First-principles data

According to r²SCAN, Sr$_2$Pt$_2$Si (C2/c, monoclinic) has a shear modulus of elasticity of 34.2 GPa, an E-modulus of 88.7 GPa, a Poisson ratio of 0.30, a crystallographic density D$_x$ of 8.55 g/cm³, a K of 71.7 GPa and a universal elastic anisotropy index of 0.35.

According to r²SCAN+rVV10, Ag2CuSnSe3S (Cm) has a shear modulus of elasticity of 14.1 GPa, an E-modulus of 39.3 GPa, a Poisson ratio of 0.39, a crystallographic density D$_x$ of 5.75 g/cm³, a K of 60.8 GPa and a universal elastic anisotropy index of 1.3.